HSE06 predicts that PbCaS₂ (space group P4/mmm) has a calculated E_gap of 1.09 eV.
r2SCAN gives a neutral silicon vacancy in ordered Fe₃Ge₀.₅Si₀.₅ (space group P4/mmm) (32 atoms/cell) a density of states within about 0.4 eV of the Fermi energy of 0.525 states/eV per atom, a degree of spin polarisation around EF of -17.07 %, a net spin magnetic moment per cell of 61.02 μ_B and a largest on-site spin moment of 2.730 μ_B.
r2SCAN+SOC gives the (100) surface of TiZnBi (space group I4/mmm) (12.5 Å film) (remark: doubtful: it includes the strain energy of another functional's geometry) a surface formation energy of 1.07 J/m².
r2SCAN predicts that a (001) film of IrSbAs (about 9 Å thick (on the ordered crystal's own axes), with Bi for the outermost As) has an electron work function of 4.50 eV.
HSE06 predicts that the VAgK₂Se₄(100) surface (space group Fddd) (4.4 Å thick) has an ionization potential (IP) of 4.98 eV.
HISS predicts that the SnAu₃Sb₂(100) surface (space group I4/mmm) (6.0 Å thick) has an electron work function of 4.68 eV.
LDA predicts that the Mo₂Si₃C₅(010) surface (space group Imm2) (7.6 Å thick) (remark: doubtful: it includes the strain energy of another functional's geometry) has a surface formation energy of 1.59 J/m².
PBEsol predicts that ordered Hf₀.₂₅Zr₀.₂₅Ti₀.₅N (space group P4mm) has a volume of 10.6 Å^3/atom.
HSEsol gives lanthanum on the barium site in ordered Ba₀.₅Sr₀.₅ (space group P6₃/mmc) (site fraction 1/18) a density of states within about 0.4 eV of the Fermi energy of 1.229 states/eV per atom.
r2SCAN gives Zn substituting for Al (site 4 of 4) in Mo3Al8 (space group C2/m) (1 in 24) a substitution energy E_sub of 0.67 eV.
rev-vdW-DF2 predicts that the GaRu₃Ti₂(101̄0) surface (space group P3̄m1) (3.7 Å thick) (remark: doubtful: it includes the strain energy of another functional's geometry) has a surface formation energy of 2.80 J/m².
PBEsol gives a neutral cobalt-on-zirconium antisite defect in Co₇Zr₄Ge₆ (space group Im3̄m) (34-atom cell, chemical potentials of the pure elements) a ΔEf of 3.09 eV.
r2SCAN gives copper on the magnesium site in ordered Mg₀.₅Zn₀.₅S (space group P4̄m2) (site fraction 1/8) a substitution energy E_sub of 3.41 eV.
mBEEF predicts that W substituting for Nb in Nb2Ni9Cu (space group P4/mmm) (1 in 8) (remark: doubtful: it includes the strain energy of another functional's geometry) has a substitution energy E_sub of 0.93 eV.
PBEsol predicts that Cd2AlGaAs2S2 (space group Pm) has a ΔH_mix relative to CdGaAsS (R3m) and CdAlAsS (R3m) of 0.954 meV atom⁻¹.
PBEsol gives ordered Na₀.₇₅Li₀.₂₅AuBr₂ (space group R3̄m) a mass density of 4.959 g/cm3, an average nearest-neighbor distance of 2.518 angstrom, a unit-cell edge length a of 8.735 angstrom, a c-axis lattice parameter of 22.85 angstrom, an average nearest-neighbor distance around Li (CN = 6) of 2.748 angstrom and an average nearest-neighbor distance around Na (CN = 6) of 2.936 angstrom.